According to r2SCAN meta-GGA, YHfNi (P4/nmm) has an average volume per atom of 21.5 Å³/atom.